Computed values

At the GGA-PBE level, Ni (Fm-3m) shows a N(E) within ~0.2 eV of E_F of 1.607 states/eV per atom, a mean Fermi speed of 2.934 10⁵ m/s, a spin polarisation of the electronic states near the Fermi level of -79.20 % and a largest on-site spin moment of 0.660 Bohr magnetons. When it is measured, the ordered moment is 0.6 μB (fcc, for Ni, 0 K, neutron diffraction).
At the GGA-PBE level, a (11-20)-oriented 6R-CaSi2 surface (R-3m, #166) (5.8-Å-thick slab) shows a N(E) within ~0.2 eV of E_F of 0.445 states/eV per atom.
At the GGA-PBEsol level, a (11-20)-oriented Al7Mg surface (R-3m, #166) (7.2-Å-thick slab) (remark: doubtful) shows a N(E) within ~0.2 eV of E_F of 0.441 states/eV per atom.
According to GGA-PBEsol, a 2D sheet of 1T-Se2Ti (2-layer stack) has a N(E) within ~0.2 eV of E_F of 0.292 states/eV per atom.
According to DFT-LDA, the (010) surface of W3GeSi5 (Fmm2) (13.7 Å film) has a N(E) within ~0.2 eV of E_F of 0.462 states/eV per atom.
According to GGA-PBEsol, a (001)-oriented CN2Nb2V surface (I4/mmm, #139) (6.7-Å-thick slab) has a N(E) within ~0.2 eV of E_F of 0.626 states/eV per atom.
At the GGA-PBE level, a (101)-oriented tetragonal Pt2Si surface (9.9-Å-thick slab) shows a N(E) within ~0.2 eV of E_F of 0.311 states/eV per atom.
At the GGA-PBEsol level, the (010) surface of HfTiSi4 (Amm2) (3.6 Å film) shows a N(E) within ~0.2 eV of E_F of 0.970 states/eV per atom.
According to GGA-PBEsol, TaMo (Cmmm) has a N(E) within ~0.2 eV of E_F of 0.677 states/eV per atom and a mean Fermi speed of 6.870 10⁵ m/s.
According to GGA-PBE, a slab model of the (10-10) surface of Zn (thickness of about 12 Å, with substitution of the outermost Zn by Ga) has a N(E) within ~0.2 eV of E_F of 0.357 states/eV per atom.
According to GGA-PBEsol, a slab model of the (001) surface of Au2Nb3 (thickness of about 8 Å, with substitution of the outermost Au by Cd) has a N(E) within ~0.2 eV of E_F of 0.914 states/eV per atom.
According to r2SCAN meta-GGA, the (110) surface of Li (Im-3m) (12.1 Å film) has a N(E) within ~0.2 eV of E_F of 0.475 states/eV per atom.
According to GGA-PBE, a (10-10)-oriented AuCuSn2 surface (P-3m1, #164) (14.9-Å-thick slab) has a N(E) within ~0.2 eV of E_F of 0.417 states/eV per atom.
At the GGA-PBE level, Al2Ga2Sr (Imm2, #44) shows a N(E) within ~0.2 eV of E_F of 0.224 states/eV per atom.
At the SCAN level, a slab model of the (001) surface of Si2Ti (thickness of about 11 Å, with substitution of the outermost Ti by Hf) shows a N(E) within ~0.2 eV of E_F of 0.437 states/eV per atom.
According to r2SCAN meta-GGA, PtNi4Al5 (P4/mmm) has a N(E) within ~0.2 eV of E_F of 0.401 states/eV per atom.
At the GGA-PBEsol level, a (100)-oriented GeNi2Si surface (Pmn2_1, #31) (10.2-Å-thick slab) shows a N(E) within ~0.2 eV of E_F of 0.397 states/eV per atom.
According to GGA-PBEsol, a (11-20)-oriented hexagonal close-packed Re surface (6.9-Å-thick slab) has a N(E) within ~0.2 eV of E_F of 0.996 states/eV per atom.
According to DFT-LDA, a 2D sheet of Hf2Se6Ti (R-3, #148) (2-layer stack) (remark: doubtful) has a N(E) within ~0.2 eV of E_F of 0.139 states/eV per atom.
According to r2SCAN meta-GGA, a (100)-oriented SbSn surface (I-4m2, #119) (14.9-Å-thick slab) has a N(E) within ~0.2 eV of E_F of 0.460 states/eV per atom.
At the RPBE level, a (110) film of HfZrZn (about 9 Å thick, with Cd for the outermost Zn) shows a N(E) within ~0.2 eV of E_F of 0.923 states/eV per atom.
According to r2SCAN+D3(BJ)+SOC, a slab model of the (100) surface of Na3Sn (thickness of about 10 Å, with substitution of the outermost Na by Zr) has a N(E) within ~0.2 eV of E_F of 0.822 states/eV per atom.
At the GGA-PBEsol level, a (100)-oriented Ge3LaRh surface (I4mm, #107) (8.8-Å-thick slab) shows a N(E) within ~0.2 eV of E_F of 0.484 states/eV per atom.
According to GGA-PBE, the (110) surface of ZrTiN2 (P4/mmm) (11.1 Å film) has a N(E) within ~0.2 eV of E_F of 0.425 states/eV per atom.
At the r2SCAN meta-GGA level, a sheet of 6R-TaSe2 (R3m) (1 layer) shows a N(E) within ~0.2 eV of E_F of 0.565 states/eV per atom.
At the GGA-PBEsol level, the (010) surface of Ti2IrCo2Al (Amm2) (7.5 Å film) shows a N(E) within ~0.2 eV of E_F of 0.823 states/eV per atom.
At the GGA-PBEsol level, the (001) surface of MoSi (P213) (7.3 Å film) shows a N(E) within ~0.2 eV of E_F of 0.755 states/eV per atom.
According to r2SCAN meta-GGA, a (101)-oriented Pb2Rh surface (I4/mcm, #140) (8.8-Å-thick slab) has a N(E) within ~0.2 eV of E_F of 0.544 states/eV per atom.
At the GGA-PBEsol level, a (11-20)-oriented AlB2-type B2Nb surface (P6/mmm, #191) (7.7-Å-thick slab) (remark: doubtful) shows a N(E) within ~0.2 eV of E_F of 0.248 states/eV per atom.
At the r2SCAN meta-GGA level, a (010)-oriented RuSi3W2Zr3 surface (Amm2, #38) (18.3-Å-thick slab) shows a N(E) within ~0.2 eV of E_F of 0.605 states/eV per atom.
According to r2SCAN+SOC, WMo3C4 (Imm2) has a N(E) within ~0.2 eV of E_F of 0.178 states/eV per atom.
At the DFT-LDA level, a (100)-oriented Cu2Zn surface (C2/m, #12) (11.8-Å-thick slab) shows a N(E) within ~0.2 eV of E_F of 0.307 states/eV per atom.